DFT results

Formula, Space group, Case, Method, Electronic density of states near the Fermi level (within about 0.4 eV) [states/eV per atom]
B2 PtAl, Pm-3m, -, HSE06, 0.267
trigonal Ge1 Hf1 Ti1, P31m, "point defect Mo_Hf, 1 in 9", r2SCAN+SOC, 0.484